DFT results

The reaction S-S + CH3OH → S-OCH3 + H-S of one molecule with one S-S bond in glassy GeS$_{2}$ (mean of representative bonds, n = 3) was studied in r2SCAN on r2SCAN+rVV10 geometries (remark: the same calculation in r2SCAN+rVV10 missed its lab check on reaction energies; a learned potential made the glass), where its reaction energy (from the free gas and the empty glass, negative if favourable) equals 1.07 eV.
the reaction HCl* → Cl* + H* on Si-terminated IrSi(011) (axes b < a < c) precovered with 5.1 OH per nm² (1.57 nm² cell) was studied in r2SCAN+rVV10//rev-vdW-DF2 (remark: not checked against measurements), where its reaction energy (each species adsorbed separately) equals -0.88 eV.
Within rev-vdW-DF2, the reaction Si2H6* → SiH3SiH2* + H* on Si-terminated tetragonal WSi2(112) precovered with 14.5 Si per nm² (1.24 nm² cell) (remark: not checked against measurements; the surface itself rearranges; the layer rearranges into a lower form than its reference; an adsorbed state may be short-lived; the search may have missed a lower arrangement of the layer) is found to have a reaction energy (each species adsorbed separately) of -1.17 eV.
Within PBE0-D3(BJ) on r2SCAN+rVV10 geometries, the reaction Ga-O + CH3OH → Ga-OCH3 + H-O of one molecule with one Ga-O bond in glassy InGaZnO$_{4}$ (for one 1.91 Å Ga–O bond chosen for a low-energy transition state, attacked Ga bonded to 5 O, leaving O bonded to 2 Ga and 1 In at 104° and 105° to that bond) (remark: the same calculation in r2SCAN+rVV10 missed its lab check on reaction energies; a learned potential made the glass; other bonds change too; the search is unsure in glasses with a metal) is found to have a reaction energy (from the free gas and the empty glass, negative if favourable) of 0.61 eV.
The etch step (*N)3Si(NH2) + HF(g) + HF(g) → (*N)3SiF + HF(g) + NH3(g) (HF replacing NH2, with a second HF as the proton's relay) on amorphous Si3N4 with 4.3 NH2 and 4.3 NH per nm² (Si site with initial Si–N bond lengths of 1.73, 1.73, 1.79 and 1.79 Å, cell area 1.16 nm²) was studied in HSE06-D3(BJ)//r2SCAN+rVV10 (remark: not checked against measurements; its edge-sharing tetrahedra may be unusually reactive; one patch of a glass that a learned potential made; one site of one small amorphous model; the surface is metastable, as it has a lower form), where its reaction energy (from the separated reactants to the separated products) equals -0.97 eV, its reaction energy (from the separated reactants to the adsorbed products, before desorption) equals -1.92 eV and its desorption energy of both gaseous products equals 0.94 eV.
Within rev-vdW-DF2, the reaction Al(C2H5)(acac)* → Al(acac)* + C2H5* on Al/Cu-terminated η2-CuAl(001) (axes b < c < a) (acac: acetylacetonate) (remark: this method puts whole depositions too far uphill) is found to have a reaction energy (each species adsorbed separately) of 0.47 eV.
The reaction GeH2* → GeH* + H* (decomposition of an adsorbed fragment; the group's H moves to a surface Ge atom that is bonded to its site) bridging neighbouring atoms of two dimers in one row (Ge and Ge) on otherwise clean germanium (001)-(2×1) surface (surface cell area 2.56 nm²) was studied in RPBE//r2SCAN+rVV10 (remark: not checked against measurements; the surface rearranged as it relaxed), where its reaction energy (to the product, at the best site found) equals -0.53 eV.
CHCNH$_{2}$(ads) → CHCNH(ads) + H(ads) on CoSi$_{2}$(110) with mixed Co/Si termination was studied in r2SCAN+rVV10//rev-vdW-DF2 (remark: not checked against measurements), where its reaction energy (each species adsorbed separately) equals 0.36 eV.
Ni(TMEDA)Cl$_{2}$* + AlH(CH$_{3}$)$_{2}$* → Ni(TMEDA)Cl* + AlH(CH$_{3}$)$_{2}$Cl* on Al-terminated NiAl(100) (tmeda: tetramethylethylenediamine) was studied in optB88-vdW//rev-vdW-DF2 (remark: this method puts whole depositions too far uphill; a bond is so stretched that an adsorbate may be little more than its pieces), where its reaction energy (each species adsorbed separately) equals -0.18 eV.
the reaction CO$_{2}$* → CO* + O* on Si-terminated Mo$_{3}$Si(110) precovered with 3.0 CO per nm² (1.35 nm² surface supercell) was studied in RPBE//rev-vdW-DF2 (remark: not checked against measurements), where its reaction energy (each species adsorbed separately) equals -1.21 eV.
Within PBE0-D3(BJ) on r2SCAN+rVV10 geometries, the reaction Ga-O + HF → Ga-F + H-O of one molecule with one Ga-O bond in amorphous Ga2O3 (at one 2.01 Å bond picked as typical, with the attacked Ga bonded to 6 O, and the leaving O to 3 Ga at angles of 107° and 131° to the bond) (remark: the same calculation in r2SCAN+rVV10 missed its lab check on reaction energies; a learned potential made the glass; other bonds change too; the search is unsure in glasses with a metal; the molecule falls apart with no barrier; the attacked bond doesn't fully break) is found to have a reaction energy (from the free gas and the empty glass, negative if favourable) of -0.20 eV.
Within rev-vdW-DF2, SiCl$_{2}$SiCl$_{3}$* dissociation into SiCl$_{3}$* + SiCl$_{2}$* on the silicon-terminated (210) surface of HfSi (b < c < a setting) (remark: not checked against measurements) is found to have a reaction energy (each species adsorbed separately) of -0.80 eV.
HCO(ads) → CH(ads) + O(ads) on Ti$_{5}$Si$_{3}$(0001) with mixed Si/Ti termination was studied in rev-vdW-DF2 (remark: not checked against measurements; the program warned about an electronic state; an adsorbed atom has sunk below the surface), where its reaction energy (each species adsorbed separately) equals -2.53 eV.
Within optB88-vdW//rev-vdW-DF2, loss of one H atom from adsorbed HCN to the surface, forming CN* and H*, on Al-terminated Ni$_{2}$Al$_{3}$(10$\bar{1}$1) (remark: not checked against measurements) is found to have a reaction energy (each species adsorbed separately) of 0.44 eV.
The etch step *TiBr + *Br → TiBr2(g) (the Ti is an adatom, and takes Br from the terrace) on Ti(0001) with 0.8 Br per nm² on its terrace (1.19 nm² cell) was studied in rev-vdW-DF2//r2SCAN+rVV10 (remark: not checked against measurements; its electronic state is in doubt; other bonds change too; r2SCAN+rVV10's magnetism here may be an artefact), where its reaction energy (to the adsorbed products, before desorption) equals 0.07 eV.
the reaction HI* → H* + I* on Ir(111) precovered with 1.9 (MeCp) per nm² (1.61 nm² surface supercell) was studied in RPBE//rev-vdW-DF2 (remark: not checked against measurements), where its reaction energy (each species adsorbed separately) equals -1.67 eV.
Within rev-vdW-DF2 on r2SCAN+rVV10 geometries, the reaction Al-O + HCl → Al-Cl + H-O of one molecule with one Al-O bond in amorphous HfAl2O5 (at one 1.8 Å bond picked for a low transition state and for a low product, with the attacked Al bonded to 4 O, and the leaving O to 3 Al at angles of 120° and 131° to the bond) (remark: the same calculation in r2SCAN+rVV10 missed its lab check on reaction energies; a learned potential made the glass; other bonds change too; the search is unsure in glasses with a metal; the molecule falls apart with no barrier; includes a lasting rearrangement of the glass) is found to have a reaction energy (from the free gas and the empty glass, negative if favourable) of 0.02 eV.
the reaction ScCp2Cl* → Sc(cyclo[CCHCHCHCH])CpCl* + H* on Sc/Si-terminated ScSi(010) (axes c < a < b) was studied in RPBE//rev-vdW-DF2 (remark: this method puts whole depositions too far uphill), where its reaction energy (each species adsorbed separately) equals -0.43 eV.
Within RPBE//rev-vdW-DF2, the reaction Zr(CH2)(CH3)Cp2* → Zr(CH3)Cp2* + CH2* on Si-terminated ZrSi2(021) (axes c < a < b) (remark: this method puts whole depositions too far uphill) is found to have a reaction energy (each species adsorbed separately) of 0.45 eV.
the reaction CHNH2* → CNH2* + H* on Al/Cu-terminated θ-CuAl2(101) was studied in RPBE//rev-vdW-DF2 (remark: not checked against measurements), where its reaction energy (each species adsorbed separately) equals 0.68 eV.
The reaction Al-O + H2 → Al-H + H-O of one molecule with one Al-O bond in glassy LaAlO$_{3}$ (at one 1.76 Å bond chosen for a low-energy saddle point, where the Al under attack has 4 O neighbours and the leaving O has 1 Al and 3 La, its other bonds lying at 84°, 123° and 131° to this one) was studied in r2SCAN on r2SCAN+rVV10 geometries (remark: the same calculation in r2SCAN+rVV10 missed its lab check on reaction energies; a learned potential made the glass; other bonds change too; the search is unsure in glasses with a metal; the attacked bond doesn't fully break), where its reaction energy (from the free gas and the empty glass, negative if favourable) equals 0.44 eV.
the reaction Ru(acac)2(CO)2* → Ru(CH3C(O)CC(CH3)O)(acac)(CO)2* + H* on Ru/Si-terminated CsCl-type RuSi(110) (acac: acetylacetonate) was studied in RPBE//rev-vdW-DF2 (remark: this method puts whole depositions too far uphill), where its reaction energy (each species adsorbed separately) equals -0.37 eV.
The reaction Zr-O + H2S → Zr-SH + H-O of one molecule with one Zr-O bond in glassy ZrO$_{2}$ (at a typical 2.13 Å bond making Zr–O–Zr angles of 123° and 127°, target Zr bonded to 7 O, leaving O to 3 Zr) was studied in rev-vdW-DF2 on r2SCAN+rVV10 geometries (remark: the same calculation in r2SCAN+rVV10 missed its lab check on reaction energies; a learned potential made the glass; other bonds change too; the search is unsure in glasses with a metal; the molecule splits at another bond first; the attacked bond doesn't fully break), where its reaction energy (from the free gas and the empty glass, negative if favourable) equals 0.64 eV.
the elementary step N$_{2}$O* → NO* + N* on N(CH$_{3}$)$_{2}$-covered Mo(110) with 4.5 preadsorbed N(CH$_{3}$)$_{2}$ per nm² (1.12 nm² surface supercell) was studied in optB88-vdW//rev-vdW-DF2 (remark: not checked against measurements; an adsorbed state may be short-lived; it may split as it lands; the layer rearranges into a higher form than its reference, and a lower one may exist), where its reaction energy (each species adsorbed separately) equals -2.39 eV.